Computed values

Calculations on Na on Ca's site in CaF2 (Fm-3m) (charge -1, atom: Ca with 8 F at 2.30 to 2.38 Å, 3.8 Å from the defect) with PBEsol ΔSCF on r2SCAN geometries (remark: such values missed their lab check, which had only other elements) yield a Ca 2p XPS chemical shift relative to the defect-free host of -0.54 eV.